DFT results

formula & symmetry & functional & result \\
\hline
lanthanum hydroxide oxide & P2$_{1}$/m & r²SCAN & volume 13.4 Å³/atom \\
ScVO(PO4) & C2/c & r2SCAN+U & energy of formation -2.96 eV/atom \\